magnesium–oxygen vacancy pair (Mg on the Ti site) located at the 180° (100) domain boundary in tetragonal PbTiO3, with a and b clamped to SrTiO3, charge 0, defect at (0.5, 0.5, 0.5) and (0.5, 0.5, 0) of the non-polar parent's cell, one defect per 65 Å² of wall, wall moving held flat by r2SCAN+rVV10 (remark: not checked against measurements; the defect partly reverses its neighbours) → energy barrier for the domain wall to step through the defect in the easier direction 0.170 eV, activation energy for the domain wall to step through the defect (harder direction) 0.177 eV, largest overall uphill energy for the domain wall to get past the defect, easier of the two directions 0.421 eV, E_a for domain-wall motion past the defect (overall, hard direction) 0.618 eV
Al_Ga at the 180° (21-30) domain wall in wurtzite GaN, an IDB* with a kink every 2½ cells, whose step moves those kinks, charge 0, one defect per 87 Å² of wall by LDA on r2SCAN+rVV10 geometries (remark: not checked against measurements) → energy barrier for the domain wall to step through the defect in the easier direction 1.245 eV, activation energy for the domain wall to step through the defect (harder direction) 1.245 eV, largest overall uphill energy for the domain wall to get past the defect, easier of the two directions 1.245 eV, E_a for domain-wall motion past the defect (overall, hard direction) 1.245 eV, energy barrier for moving the defect-free domain wall over the same wall area 1.146 eV
Zr replacing a host Hf atom at the head-to-tail 90° domain wall lying in the (011) plane of orthorhombic Hf0.5Zr0.5O2 (Pca2_1, No. 29), a twin that exchanges b and c, by the operation (a,c,b), cations ordered in planes that alternate along a, charge 0, defect at (0, 0, 0) of the non-polar parent's cell, one defect per 75 Å² of wall, wall moving with oxygen staying in its cation tetrahedron by LDA on r2SCAN+rVV10 geometries (remark: not checked against measurements) → energy barrier for the domain wall to step through the defect in the easier direction 0.080 eV, activation energy for the domain wall to step through the defect (harder direction) 0.092 eV, largest overall uphill energy for the domain wall to get past the defect, easier of the two directions 0.098 eV, E_a for domain-wall motion past the defect (overall, hard direction) 0.102 eV, energy barrier for moving the defect-free domain wall over the same wall area 0.088 eV
Gd in place of Zr at the 180° domain wall on (010) in polar orthorhombic (Pca21) ZrO2, with the tetragonal pattern reversed and the polar layers in register, which is locally Pbca, charge -1, defect at (0, 0, 0) of the non-polar parent's cell, one defect per 54 Å² of wall, wall moving with oxygen crossing the cation plane by r2SCAN on r2SCAN+rVV10 geometries (remark: not checked against measurements; uncorrected for its images' field, which can attract the wall) → energy barrier for the domain wall to step through the defect in the easier direction 0.757 eV, activation energy for the domain wall to step through the defect (harder direction) 0.795 eV, largest overall uphill energy for the domain wall to get past the defect, easier of the two directions 0.757 eV, E_a for domain-wall motion past the defect (overall, hard direction) 0.795 eV